4H-silicon carbide, Hᵢ-Ge(Si), quasi-cubic (k) Si site, total magnetic moment 0 μB for q = +1 and 1 μB for q = 0, metastable configuration for q = +1 by HSE06 (remark: one charge is never the lowest (negative U)) => transition level above valence band (+1/0) 2.36 eV, transition level below conduction band (+1/0) 0.79 eV
trisilylamine adsorbed on fluorinated bixbyite In2O3(111), with 3.4 bridging F per nm², non-dissociative adsorption, θ = 0.56 nm⁻² by HSE06-D3//r2SCAN+rVV10 (remark: not checked against measurements; at best metastable, as a reacted form is lower in r2SCAN+rVV10; a bond of the surface opens) => adsorption energy (negative if bound) -1.44 eV
cubic boron nitride, V(N)-Mg(B), charge -1, spin 1/2, about Cs symmetry, nucleus: N with 4 B at 1.55 to 1.57 Å, 3.85 Å from the atom with the most spin, mean of 2 alike by HSE06 => principal ¹⁴N hyperfine value (smallest in size) 2.57 MHz, principal ¹⁴N hyperfine value (middle in size) 2.60 MHz, principal ¹⁴N hyperfine value (largest in size) 3.68 MHz, core-polarization part of the isotropic ¹⁴N hyperfine coupling -0.24 MHz
OsAl in Pm3̄m, ruthenium diffusing by the vacancy mechanism, substitutional on the Al site, paired with V_Al by r2SCAN (remark: in the lowest pair an atom of Os has filled the Al vacancy and left its own site empty) => Bader charge of Ru (in the lowest state) 0.03 e, magnetic moment of Ru (in the lowest state) 0.45 μB, relaxation volume (in the lowest state) -1.0 Å³, shortest Ru-Os distance (in the lowest state) 2.55 Å, shortest Ru-Al distance (in the lowest state) 2.84 Å
cyclo-C(CH₂CH₃)(SiI₂)CHCHCHCH_ads at the Co/Si-terminated CoSi₂(110) surface by rev-vdW-DF2 (remark: some starts fell apart, so it may be short-lived) => shortest bond from adsorbate Si to surface Co 2.19 Å, shortest bond from adsorbate I to surface Si 3.03 Å, shortest bond from adsorbate C to surface Si 1.99 Å, shortest bond from adsorbate C to surface Co 2.06 Å, longest C-C bond length within the adsorbate 1.57 Å, C-Si bond length within the adsorbate 1.90 Å
V_Ga near the interface of Al₂O₃ with the (0001) face of GaN, 0.8 Å deep in GaN, interface 1, Ga-face (0001) GaN/Al₂O₃ by r2SCAN (remark: one site in one model; a metastable level in HSE06; the defect moves or rebonds away from this site; includes a wider rearrangement of the stack; the same calculation in HSE06 missed its lab check) => transition level above valence band of GaN (+2/+1) 1.44 eV
ferroelectric orthorhombic hafnia, Hᵢ-Ti(Hf), charge -3, spin 1, about C1 symmetry, nucleus: Hf with 7 O at 2.06 to 2.23 Å, 3.37 Å from the atom with the most spin by HSE06 (remark: hardly checked against measurements for such a metal; the electron may be partly the host's own; the isotropic part lacks core polarization) => principal ¹⁷⁷Hf hyperfine value (smallest in size) 2.92 MHz, principal ¹⁷⁷Hf hyperfine value (middle in size) 3.07 MHz, principal ¹⁷⁷Hf hyperfine value (largest in size) 3.33 MHz
(101) face of alpha-cristobalite SiO₂ carrying 4.9 hydroxyls per square nanometre as single silanols, surface O atom (bonded to Si, and to Si of the adsorbate; 0.1 Å above the adsorbate-free surface's top heavy atom) beside the adsorbed product of the step O-SiH2(NEt2)* + O3 → O-SiH(NEt2)(OOOH)* (earlier: SiH2(NEt2)2 binds at O-H and loses NEt2 as HNEt2), areal coverage of 0.61 per square nanometer by r2SCAN on r2SCAN+rVV10 geometries (remark: the product may have lower forms) => Bader charge of O (ground state) -1.62 e, Bader charge of O (with the core hole, counting its charge) -0.90 e
unsupported 6-cation-layer Hf₀.₅Zr₀.₅O₂ (001) slab cleaved from the monoclinic P21/c phase, alternate Hf and Zr planes, 2×1 cell, no passivation, 1 Sr for Hf and 1 V_O per 53 Å² of cell area, dopants in the topmost cation layer of the face with the lower vacuum level before doping by one-shot HSE06 on r2SCAN+rVV10 orbitals and geometries (remark: not checked against measurements; includes a lasting rearrangement of the host; the k-mesh can miss a band edge) => ionisation energy (face with the higher vacuum level before doping) 8.73 eV, ionisation energy (face with the lower vacuum level before doping) 6.96 eV, electron affinity (face with the higher vacuum level before doping) 3.84 eV, electron affinity (face with the lower vacuum level before doping) 2.07 eV, calculated band gap (counting any surface states) 4.9 eV
wurtzite GaN in P63mc, K on Ga's site, charge 0, spin 1, about Cs symmetry, nucleus: Ga with 4 N at 1.92 to 1.96 Å, 1.96 Å from the atom with the most spin, mean of 2 alike by HSE06 => quadrupole coupling eQVzz/h of ⁶⁹Ga 19.4 MHz, field-gradient asymmetry η 0.49, net spin on the atom (in its Voronoi cell) -0.004 electrons, net s spin on the atom (in its PAW sphere) -0.005 electrons, net p spin on the atom (in its PAW sphere) -0.012 electrons, net d spin on the atom (in its PAW sphere) 0.009 electrons
Si(100)-(2×1), with one H on each dimer atom, band of the skeletal bend at C bonded to three C and N (mixed with the rock of CH3 bonded to C; skeletal bend at Mo bonded to three N and Si; the higher in wavenumber of 2 such; one mode per cell) at the reacting site after the step Si-H* + Mo(NtBu)2(NMe2)2 → Si-Mo(NtBu)2(NMe2)* + HNMe2, 1.2 nm² cell by rev-vdW-DF2 (remark: not checked against measurements; the product may have lower forms) => infrared intensity (per cell, field normal to the surface) 0.0 km/mol
uncovered β-Ga₂O₃ (010) surface, ordered monolayer of the carboxylic acid C19H38O2 (R-COOH → RCOO* + H*, R = octadecyl, H* on a surface anion), Γ = 2.91 molecules nm⁻², 2/cell by r2SCAN+rVV10 on rev-vdW-DF2 geometries (remark: this kind of calculation missed its lab check; such changes were mostly too negative) => change in work function on coating (the step in the vacuum level, with no band bending) -1.52 eV
anatase TiO₂ co-doped with 1 Be and 1 W on Ti sites per 16 formula units, lowest-energy configuration in the search, zero-stress geometry, symmetry P1, a ≤ b along the parent anatase axes, single-domain crystal at constant strain, 0 K by LDA (remark: the same calculation in r2SCAN+rVV10 missed its lab check; the cell is polar, so this may be a frozen ferroelectric's response) => permittivity between fields of ±1 MV/cm (along b) 50.0, polarization induced by 1 MV/cm (along b, in the stiffer sense) 4.33 μC/cm², energy density stored at 1 MV/cm (along b, in the stiffer sense) 2.15 J/cm³, polarization induced by 1 MV/cm (along b, in the softer sense) 4.34 μC/cm², energy density stored at 1 MV/cm (along b, in the softer sense) 2.15 J/cm³
Ti(N(CH3)2)3Cp adsorbed on Si-terminated C54-TiSi2(111) precovered with 13.2 H per nm², lateral cell area: 1.82 nm² by rev-vdW-DF2 (remark: this method missed its lab check on clean surfaces; the search may have missed a lower arrangement of the layer; may include a further rebuilding of the surface) => formation energy (against Ti(N(CH3)2)3Cp(g)) -0.72 eV
gas-phase dissociation Hf(iPr)(NMe2)3⁻ → Hf(iPr)(NMe2)2 + NMe2⁻ by ωB97M-V//ωB97X-D3(BJ) (remark: not checked against measurements; the ion is at best metastable) => dissociation energy at 0 K 3.17 eV
cassiterite (stannic oxide), Hᵢ-Zn(Sn), charge -1, C1 symmetry, local vibrational mode: the highest of 2, mainly a stretch of O-H by RPBE at r2SCAN's lattice (remark: rough, as the stretch pulls hard on its neighbours) => harmonic wavenumber 3403 cm-1
C in Fd-3m, Ge on C's site next to a vacancy of C, charge -1, spin 1/2, about C2h symmetry, nucleus: Ge with 6 C at 2.00 to 2.02 Å, part of the defect, 2.02 Å from the atom with the most spin by r2SCAN on HSE06 geometries (remark: the isotropic part lacks core polarization) => isotropic ⁷³Ge hyperfine coupling a 42.7 MHz, axial ⁷³Ge hyperfine coupling b (A∥ = a + 2b) -0.79 MHz
H segregated to the coincidence interface between Cu(111) and W(110), lowest-energy interstitial site, 1 solute atom per 1.11 nm², 10:8 surface-cell match, 5.3° rotation, W strains of -0.3% and -2.3% by r2SCAN (remark: not checked against measurements; an idealized interface, with no sites tried inside the W) => segregation energy from an interstitial site in bulk Cu (negative if bound) -0.30 eV
Ga_Ni in FM Ni(100) (site depth 1.7 Å) by BEEF-vdW on rescaled rev-vdW-DF2 geometries (remark: the same calculation in rev-vdW-DF2 missed its lab check on pure metals) => substitution energy (Ga taken from gaseous GaH3 minus 3/2 H2, Ni returned to ferromagnetic solid Ni) -2.29 eV, segregation energy (from the like site 5.2 Å deep, negative if this site is favored) 0.06 eV
non-crystalline Ga-Zn oxide of metal composition Ga:Zn = 5:1, O atom (bonded to 2 Ga and 1 Zn; 3.29 Å from the defect) at an O vacancy with one H 2.4 Å away (charge -1; as H on metal; the missing O was bonded to 2 Ga and 1 Zn; the metals nearest to the vacant site are Ga at 1.5 Å, Zn at 1.7 Å, Ga at 2.1 Å, Ga at 2.6 Å and Ga at 2.9 Å) by LAK on r2SCAN geometries (remark: such values missed their lab check; a learned potential made the glass; metals trap two of the electrons) => quadrupole coupling C_Q of ¹⁷O 5.18 MHz
gas-phase abstraction Ru(cod)(CO)3 + NH2 → Ru(cyclo[CH2CH2CHCHCH2CHCHCH])(CO)3 + NH3, cod: 1,5-cyclooctadiene by ωB97X-D3(BJ) => reaction entropy at 298 K and 1 bar 6.8 J/(mol K), zero-point contribution to the reaction enthalpy 3.6 kJ/mol
AlN(0001):F (3 F per 4 top Al) + 4.0 HF nm⁻², A = 1.00 nm² per surface cell by r2SCAN+rVV10 (remark: a rebuilt layer, which a real surface needn't reach; the polar slab has an unscreened field) => mean Bader charge before the modification (lifted surface Al bonded to 3 F of the added atoms) 2.52 e, mean Bader charge after the modification (lifted surface Al bonded to 3 F of the added atoms) 2.64 e, mean length of the intact back bonds to F before the modification (lifted surface Al bonded to 3 F of the added atoms) 2.103 Å, mean length of the intact back bonds to F after the modification (lifted surface Al bonded to 3 F of the added atoms) 1.864 Å
cleavage of CHNH₂* into CHNH* and H* on Al/Cu-terminated η2-CuAl(001) (setting with b shortest and a longest) by optB88-vdW//rev-vdW-DF2 (remark: the same calculation in rev-vdW-DF2 missed its lab check) => activation barrier from the adsorbed reactant 0.99 eV
HfO₂:Sc (Pca2₁, 6.25% cation-site substitution, 1.56% of O sites vacant for charge balance), (111) film, +2% biaxial strain, Hf₃₀Sc₂O₆₃ SQS cell, homogeneous polarization switching via the tetragonal phase by r2SCAN+rVV10 => mean travel of the anions relative to the cations 0.501 Å, effective charge of an anion over its travel -1.94 e
B at the Σ5 CSL twist boundary on the (001) plane of fcc Ir, at interstitial sites, 2.71 atoms nm⁻² of solute by LAK + Landauer transport (remark: the same calculation in r2SCAN missed its lab check on pure metals' clean boundaries; may not be converged) => specific resistance added to the clean boundary's 0.041 fΩ m², specific resistance 0.664 fΩ m², mean electron reflection probability 57.0 %, Landauer conductance per area 0.8573 ×10¹⁵ S/m²
Co diffusion along the coincidence interface of Cu(001) with TiN(001), near-coincidence 13:9 cell, rotated through 33.7°, TiN layer under 1.5% and 1.5% in-plane strain by PBEsol (remark: the same calculation in r2SCAN missed its lab check; an idealized interface) => energy of the substitutional Co above the most stable state of Co there 0.00 eV, energy of the pair of substitutional Co and a vacancy on Cu sites above the most stable state of Co there 0.31 eV
amorphous In-Ga oxide (In:Ga = 1:5), O atom (bonded to 3 Ga; 3.77 Å from the defect) at an O vacancy holding one H (charge +1; as H on metal; the missing O was bonded to 3 Ga; nearest metals Ga at 1.9 Å, Ga at 2.2 Å, Ga at 2.5 Å, Ga at 3.4 Å and Ga at 3.4 Å) by r2SCAN (remark: such values missed their lab check; a learned potential made the glass; includes a lasting rearrangement of the glass) => quadrupole coupling C_Q of ¹⁷O 5.39 MHz, field-gradient asymmetry η 0.53
monolayer AlTe isostructural with GaSe, on a monolayer of polar In₂S₃ isostructural with α-In₂Se₃, polar layer's dipole facing GaSe-type AlTe, which lies on its fourfold side, 1×1 on 1×1 cells, polar layer strained by optB86b-vdW (remark: not checked against measurements) => valence band maximum relative to the vacuum above -5.415 eV, conduction band minimum relative to the vacuum above -4.607 eV
Cl at the coincidence interface of Ir(111) with N-terminated WC-type TaN(0001), most stable interstitial site, one solute atom per 1.02 nm², matched at 16:13 surface cells, rotated by 13.9°, TaN strained by 2.7% and 2.7% by r2SCAN (remark: not checked against measurements; an idealized interface, with no sites tried inside the TaN) => segregation energy from a substitutional site in bulk Ir (negative if bound) -2.98 eV
near-interface hydrogen interstitial in SiO₂/Si(001) model 2, Δz = 0.1 Å into Si from interface 1, 2 Si bonded in the +1 state, 1 Si in the -1 state by HISS (remark: one site in one model; includes a wider rearrangement of the stack; its rebonding leaves an atom further out short of a bond; its depth differs with its charge; the same calculation in HSE06 missed its lab check) => effective correlation energy U (charge 0) -0.04 eV
zinc blende SiGe, point defect Zn(Si), ordered alloy, total magnetic moment 1 μB for q = -1 and 0 μB for q = -2 by HSE06 (remark: such barriers missed their lab check, and real ones can be far lower) => classical capture barrier from the configuration-coordinate curves (electron capture at charge -1) 0.38 eV
a single Mo adatom at an A step (with a square microfacet) of Zn(0001) by transition-state theory on PBEsol (remark: the same calculation in r2SCAN+rVV10 missed its lab check on barriers; the adatom is metastable, as it's lower once it enters or rearranges the surface; the adatom is partly embedded, or the surface buckles under it; probably depends on the cell's size; functionals disagree on its spin; the prefactor is assumed, and may be tenfold off) => rate per path of hopping along the step's foot (25 °C) 0.00074 s⁻¹, rate per path of hopping along the step's foot (100 °C) 1.5 s⁻¹, rate per path of hopping along the step's foot (250 °C) 9200 s⁻¹, rate per path of hopping along the step's foot (400 °C) 1.2e+06 s⁻¹